First-principles data

| crystal | space group | case | theory | remark | result |
|---|---|---|---|---|---|
| ordered Mg0.25Zn0.75Se | No. 215 | substitutional Rh impurity at the Mg site (RhMg), an ordered alloy | HSE06 hybrid DFT | - | emission width at 300 K (hole capture at charge -1) 0.33 eV |
| hawleyite (CdS) | - | Fe interstitial (Fe_i) | HSE06 hybrid DFT | a lower state may be missing; this method missed its lab check on levels | emission width at 300 K (hole capture at charge +1) 0.55 eV |
| ordered Mg0.5Zn0.5O | No. 26 | substitutional Li impurity at the Mg site (LiMg), an ordered alloy | HSE06 hybrid DFT | a lower state may be missing; not checked against measurements | emission width at 300 K (electron capture at charge 0) 0.60 eV |
| ordered In0.125Al0.875N | No. 8 | substitutional Pd impurity at the Al site (PdAl), an ordered alloy, on the 2a site with 4 N neighbours at a mean 1.91 Å | HSE06 hybrid DFT | - | emission width at 300 K (electron capture at charge 0) 0.51 eV |
| LiNbO3-type LiTaO3 | - | substitutional Ni impurity at the Li site (NiLi) | HSE06 hybrid DFT | a charge may not be stable; this method missed its lab check on levels | emission width at 300 K (electron capture at charge +2) 0.80 eV |
| Zn4SeS3 | P-43m | Re on Zn's site, an ordered alloy | DD-RSH-CAM | - | emission width at 300 K (electron capture at charge +2) 0.30 eV |
| ordered In0.25Al0.75P | No. 215 | substitutional Ru impurity at the In site (RuIn), an ordered alloy | HSE06 hybrid DFT | - | emission width at 300 K (electron capture at charge +1) 0.28 eV |
| ordered Mg0.75Cd0.25Te | No. 215 | substitutional Bi impurity at the Te site (BiTe), an ordered alloy | DD-RSH-CAM | this method missed its lab check on levels | emission width at 300 K (electron capture at charge 0) 0.39 eV |
| InAlP2 | P-4m2 | Sn on P's site | DD-RSH-CAM | this method missed its lab check on levels | emission width at 300 K (electron capture at charge 0) 0.30 eV |
| MgAl2O4 spinel | - | substitutional Cd impurity at the Al site (CdAl) | DD-RSH-CAM | a lower state may be missing; this method missed its lab check on levels | emission width at 300 K (electron capture at charge 0) 0.70 eV |
| ordered In0.75Al0.25As | No. 215 | substitutional Li impurity at the Al site (LiAl), an ordered alloy | HSE06 hybrid DFT | not converged with the cell's size | emission width at 300 K (electron capture at charge -1) 0.32 eV |